First-principles data

Sc₂PtSi₃ (scandium platinum silicide) in Fmmm by r²SCAN => elongation of the equilibrium shape 1.01, flatness of the equilibrium shape 1.06, mean surface energy of the equilibrium shape 1.225 J/m², formation energy of a 5 nm particle -0.747 eV per atom, sphericity of the equilibrium shape 0.92
Li2SnI6 in P-31m by r2SCAN+rVV10 => elongation of the equilibrium shape 1, flatness of the equilibrium shape 1.95, share of the equilibrium shape on its main form of face 33 %, mean surface energy of the equilibrium shape 0.16 J/m², formation energy of a 5 nm particle -0.777 eV per atom, sphericity of the equilibrium shape 0.87
Y4GaN3 in P63/mmc by r²SCAN => elongation of the equilibrium shape 1.15, flatness of the equilibrium shape 1, share of the equilibrium shape on its main form of face 36 %, mean surface energy of the equilibrium shape 1.53 J/m², formation energy of a 5 nm particle -1.373 eV per atom, sphericity of the equilibrium shape 0.96
FeCo₄Al intermetallic in C2/m by r2SCAN+rVV10 => elongation of the equilibrium shape 1.01, flatness of the equilibrium shape 1.01, mean surface energy of the equilibrium shape 2.716 J/m², formation energy of a 5 nm particle 0.044 eV per atom, sphericity of the equilibrium shape 0.94
BeCdSn₂As₄ (beryllium cadmium tin arsenide) in I-42m by r2SCAN+rVV10 => elongation of the equilibrium shape 1, flatness of the equilibrium shape 1.07, share of the equilibrium shape on its main form of face 47 %, mean surface energy of the equilibrium shape 0.844 J/m², formation energy of a 5 nm particle -0.045 eV per atom, sphericity of the equilibrium shape 0.96
Ca₈In₃ intermetallic in P-1 by r²SCAN => elongation of the equilibrium shape 1.02, flatness of the equilibrium shape 1.066, share of the equilibrium shape on its main form of face 19 %, mean surface energy of the equilibrium shape 0.62 J/m², formation energy of a 5 nm particle -0.257 eV per atom, sphericity of the equilibrium shape 0.93
Sc₆SiS₅ in C2/m by r2SCAN+rVV10 => elongation of the equilibrium shape 1, flatness of the equilibrium shape 1, mean surface energy of the equilibrium shape 0.871 J/m², formation energy of a 5 nm particle -1.806 eV per atom, sphericity of the equilibrium shape 0.81
4H-strontium manganite in P6₃/mmc by r²SCAN => elongation of the equilibrium shape 1.31, flatness of the equilibrium shape 1, share of the equilibrium shape on its main form of face 38 %, mean surface energy of the equilibrium shape 1.20 J/m², formation energy of a 5 nm particle -2.519 eV per atom, sphericity of the equilibrium shape 0.94
Sc3GeSe2 in Immm by r2SCAN+rVV10 => elongation of the equilibrium shape 1.02, flatness of the equilibrium shape 1.05, mean surface energy of the equilibrium shape 0.858 J/m², formation energy of a 5 nm particle -1.469 eV per atom, sphericity of the equilibrium shape 0.83
Ti₂Rh₅Sn intermetallic in Pbam by r2SCAN+rVV10 => elongation of the equilibrium shape 1.05, flatness of the equilibrium shape 1.016, share of the equilibrium shape on its main form of face 22 %, mean surface energy of the equilibrium shape 2.52 J/m², formation energy of a 5 nm particle -0.509 eV per atom, sphericity of the equilibrium shape 0.95
Sc₃Mg₃In₂ intermetallic in Pm by r2SCAN+rVV10 => elongation of the equilibrium shape 1.02, flatness of the equilibrium shape 1.06, share of the equilibrium shape on its main form of face 17 %, mean surface energy of the equilibrium shape 1.248 J/m², formation energy of a 5 nm particle -0.096 eV per atom, sphericity of the equilibrium shape 0.96
Hf₂CSb in P6₃/mmc by r²SCAN => elongation of the equilibrium shape 1, flatness of the equilibrium shape 1.159, share of the equilibrium shape on its main form of face 51 %, mean surface energy of the equilibrium shape 1.45 J/m², formation energy of a 5 nm particle -0.629 eV per atom, sphericity of the equilibrium shape 0.94